Simulation summary

Task: estimate the r²SCAN result for Si: the Si(001) surface with 2 Cl and 2 Ge added, structure 9b01ab.
Answer: energy from the start -1.76 eV